Crystal, Space group, Method, Formation enthalpy [eV/atom]
Cd5SSeTe3, R3m, DFT (r2SCAN), -0.61
uranium bismuth telluride UBiTe, "P4/nmm, No. 129", PET-OMat-S (machine-learned potential), -0.39